Calculated properties

## triclinic LiZnI$_3$ (P$\bar{1}$)
r2SCAN+rVV10 shifted to the HSE06 gap results
refractive index at 589 nm (at 33° from c): 1.98
refractive index at 589 nm (at 31° from a): 2.01
refractive index at 589 nm (at 46° from b): 2.04